Calculated properties

HSE06 gives a neutral tin-site vacancy in SnTe (stannous telluride) (P-3m1, trigonal) (36-atom host supercell) a density of states within about 0.4 eV of the Fermi level of 0.198 states/eV per atom.

BEEF-vdW gives P substituting for Te (next to 2 Pt and 1 Sn) in SnPtS2Te2 (Imm2) (1 in 8) a density of states within about 0.4 eV of the Fermi level of 0.227 states/eV per atom.

PBEsol predicts that neutral antisite arsenic on the scandium sublattice in ScAsTe (P4/nmm, tetragonal) (24-atom host supercell) (remark: doubtful) has a density of states within about 0.4 eV of the Fermi level of 0.302 states/eV per atom.

PBEsol gives Mg3Ir2RhSn3 (P-62m) a density of states within about 0.4 eV of the Fermi level of 0.434 states/eV per atom.